According to r2SCAN+D3(BJ)-ATM+SOC, tetragonal SbY2 (100) in I4/mmm (6.6 Å thick) (remark: doubtful: it includes the strain energy of another functional's geometry) has a specific surface energy of 1.08 J m-2.

According to r²SCAN, the (11-20) surface of Zr2TaSiC4 in P3m1 (5.1 Å film) has a specific surface energy of 1.72 J m-2.

At the PET-MAD-S 1.6 (machine-learned potential) level, the (0001) surface of RuCu2Al6 in P-3m1 (10.2 Å film) shows a specific surface energy of 1.29 J m-2.

According to PBEsol+SOC, orthorhombic cesium tetrabromogallate (100) in Pnma (12.2 Å thick) has a specific surface energy of 0.06 J m-2.